the gas-phase reaction SiHBr3 → SiBr2 + HBr
functional: RPBE//PBE0-D3(BJ)
remark: the same calculation in ωB97M-V missed its lab check on main-group barriers
activation enthalpy at 298 K (one step): 204.0 kJ/mol

gas-phase reaction SiH3N(C(CH3)(NCH(CH3)2))(CH(CH3)2) → CH3CH(CH3)NC(CH3)NC(CH3)CH3 + SiH4
functional: RPBE//PBE0-D3(BJ)
remark: the same calculation in ωB97M-V missed its lab check on main-group barriers
activation enthalpy at 298 K (one step): 200.4 kJ/mol

vapor-phase ligand metathesis of Ta(CH3)3Cl2 with Si2H6 giving TaH(CH3)2Cl2 and CH3SiH2SiH3
functional: PBE0-D3(BJ)//ωB97X-D3(BJ)
remark: not checked against measurements
activation enthalpy ΔH‡ at 298 K for the singlet pathway from isolated reactants: 99.8 kJ/mol

the gas-phase reaction HfCl3(OiPr) → HfCl3(OH) + propene
functional: r2SCAN-D4//PBE0-D3(BJ)
remark: not checked against measurements
enthalpy of activation at 298 K (one step): 215.3 kJ/mol

gas-phase reaction Ir(hfac)(cod) + H2 → IrH(cod) + Hhfac, cod: 1,5-cyclooctadiene, hfac: hexafluoroacetylacetonato
functional: r2SCAN-D4//PBE0-D3(BJ)
remark: not checked against measurements; the saddle lies below the separated products; oxidative addition wasn't searched
enthalpy of activation, ΔH‡, at T = 298 K for a single step, with separated reactants as the zero of enthalpy: 88.2 kJ/mol

the gas-phase oxygen transfer MoOCl3 + CO → MoCl3 + CO2
functional: ωB97M-V//ωB97X-D3(BJ)
remark: this method missed its lab check on activation energies
298 K activation enthalpy along the spin-quartet route from the free reactants: 246.8 kJ/mol

gas-phase reaction HN(CH3)2 → CH3NCH2 + H2
functional: r2SCAN+rVV10//PBE0-D3(BJ)
remark: the same calculation in ωB97M-V missed its lab check on main-group barriers
activation enthalpy at 298 K (one step): 399.2 kJ/mol

gas-phase reaction AlH(CH3)2 → Al(CH3) + CH4
functional: CCSD(T)//PBE0-D3(BJ)
remark: the same calculation in ωB97M-V missed its lab check on main-group barriers
activation enthalpy at 298 K (one step): 305.9 kJ/mol

abstraction reaction MoCl4 + H → MoCl3 + HCl in the gas phase
functional: PW6B95-D3(BJ)//ωB97X-D3(BJ)
remark: the same calculation in ωB97M-V missed its lab check on activation energies
298 K activation enthalpy along the spin-quartet route from the free reactants: -10.1 kJ/mol

gas-phase reaction Se(NEtMe)2 → Se(NHMe)(NEtMe) + C2H4
functional: r2SCAN-D4//PBE0-D3(BJ)
remark: not checked against measurements
enthalpy of activation at 298 K (one step): 241.9 kJ/mol

gas-phase reaction TeH(SH) → Te + H2S
functional: r2SCAN-D4//PBE0-D3(BJ)
remark: not checked against measurements; the products need a change of spin
enthalpy of activation at 298 K (one step): 126.9 kJ/mol

the gas-phase abstraction Ir(EtCp)(chd) + H → Ir(cyclo[C(CH2CH2)CHCHCHCH])(chd) + H2, chd: 1,3-cyclohexadiene
functional: ωB97M-V//ωB97X-D3(BJ)
remark: this method missed its lab check on activation energies
enthalpy of the doublet transition state relative to the separated reactants at 298 K: 39.2 kJ/mol

gas-phase reaction Si(CH3)3(OC(CF3)(CHC(CF3)(O))) → Hhfac + Si(CH2)(CH3)2, Hhfac: hexafluoroacetylacetone (enol)
functional: PBE0-D3(BJ)//ωB97M-V
remark: the same calculation in ωB97M-V missed its lab check on main-group barriers; the saddle lies below the separated products
activation enthalpy at 298 K (one step): 280.1 kJ/mol

the gas-phase reaction MoO2I2 + H2 → MoO2HI + HI
functional: CCSD(T)//ωB97M-V
remark: not checked against measurements
enthalpy of activation, ΔH‡, at T = 298 K for a single step, with separated reactants as the zero of enthalpy: 148.6 kJ/mol

gas-phase reaction PH3 + H2O → PH2(OH) + H2
functional: ωB97M(2)//PBE0-D3(BJ)
remark: not checked against measurements; the barrier from the reactants' complex may be much higher
enthalpy of activation, ΔH‡, at T = 298 K for a single step, with separated reactants as the zero of enthalpy: 280.0 kJ/mol

ZrCl4 + SiH4 → Zr(SiH3)Cl3 + HCl (silylation, gas phase)
functional: ωB97M-V//ωB97X-D3(BJ)
remark: not checked against measurements; the saddle lies below the separated products
activation enthalpy ΔH‡ at 298 K for the singlet pathway from isolated reactants: 198.4 kJ/mol

gas-phase reaction V(OiPr)4 → VH(OiPr)3 + Me2CO
functional: r2SCAN-D4//PBE0-D3(BJ)
remark: not checked against measurements; the saddle lies below the separated products
enthalpy of activation at 298 K (one step): 181.1 kJ/mol

the gas-phase reaction Se(NMe2)2 → SeH(NMe2) + MeN=CH2
functional: CCSD(T)//PBE0-D3(BJ)
remark: not checked against measurements
enthalpy of activation at 298 K (one step): 191.4 kJ/mol

the gas-phase reaction CH3CH2OH + Si(NH2)4 → NH3 + Si(NH2)3(OCH2CH3), second reactant: a molecular model of an amino group; surface modeled: silicon nitride
functional: CCSD(T)//ωB97X-D3(BJ)
remark: not checked against measurements
activation enthalpy ΔH‡ at 298 K for the singlet pathway from isolated reactants: 67.6 kJ/mol

gas-phase reaction P(NMe2)3 + HF → PF(NMe2)2 + HNMe2
functional: ωB97M-V//PBE0-D3(BJ)
remark: not checked against measurements; the barrier from the reactants' complex may be much higher
enthalpy of activation, ΔH‡, at T = 298 K for a single step, with separated reactants as the zero of enthalpy: 58.9 kJ/mol
apparent Gibbs free energy barrier of the single step at 298 K and 1 bar, relative to infinitely separated reactants: 103 kJ/mol
apparent Gibbs free energy barrier of the single step at 500 K and 1 bar, relative to infinitely separated reactants: 133 kJ/mol
apparent Gibbs free energy barrier of the single step at 700 K and 1 bar, relative to infinitely separated reactants: 163 kJ/mol

gas-phase reaction Ru(dmpd)2 + Si(NH2)4 → Ru(NHSi(NH2)3)(dmpd) + Hdmpd, second reactant: a molecular model of an amino group; surface modeled: silicon nitride; Hdmpd: 2,4-dimethyl-1,3-pentadiene, dmpd: 2,4-dimethylpentadienyl
functional: ωB97M-V//ωB97X-D3(BJ)
remark: not checked against measurements; the saddle lies below the separated products
activation enthalpy ΔH‡ at 298 K for the singlet pathway from isolated reactants: 89.1 kJ/mol

the gas-phase reaction Rh(acac)3 + H2 → RhH(acac)2 + Hacac, acac: acetylacetonato
functional: PBE0-D3(BJ)
remark: not checked against measurements; oxidative addition wasn't searched
enthalpy of activation, ΔH‡, at T = 298 K for a single step, with separated reactants as the zero of enthalpy: 158.5 kJ/mol
entropy of the transition state relative to the separated reactants at 298 K and 1 bar, single step: -88 J/(mol K)

the gas-phase ligand exchange WCl5 + Zn(C2H5)2 → W(C2H5)Cl4 + Zn(C2H5)Cl
functional: PW6B95-D3(BJ)//ωB97X-D3(BJ)
remark: not checked against measurements; strong spin-orbit coupling is left out
enthalpy of the doublet transition state relative to the separated reactants at 298 K: -28.9 kJ/mol

gas-phase reaction CH3CH(CH3)OH → CH3CHCH2 + H2O
functional: r2SCAN+rVV10//PBE0-D3(BJ)
remark: the same calculation in ωB97M-V missed its lab check on main-group barriers
activation enthalpy at 298 K (one step): 246.6 kJ/mol